Simulation summary

DFT (PBEsol) predicts that ScGaAl<sub>2</sub>N<sub>4</sub> (No. 6) (+2.25% uniaxial strain along [010], other dimensions held) has an average nearest-neighbor distance of 1.929 Å, a shortest Sc nearest-neighbour distance of 2.036 Å and a longest Sc bond length in the first coordination shell of 2.139 Å.